DFT results

| Formula | System | Functional | Remark | Height of Sn above the clean surface's top atoms [Å] | Displacement of Sn from the lattice site [Å] | Distance from Sn to the nearest Si [Å] | Distance from Sn to the nearest Ti [Å] | Bader charge of Sn [e] | Largest displacement of a host atom [Å] |
|---|---|---|---|---|---|---|---|---|---|
| single Sn_Si substitution 0.3 Å below the Si-terminated (021) surface of C49-TiSi$_{2}$ | axes a < c < b | rev-vdW-DF2 | the real surface would probably be partly covered by its own adatoms | 0.24 | 0.51 | 2.83 | 2.96 | -0.04 | 0.07 |